[r2SCAN] NbFe2In in Fm-3m, neutral In-on-Nb antisite defect (In_Nb), 32-atom cell: density of states within about 0.4 eV of the Fermi level = 0.666 states/eV per atom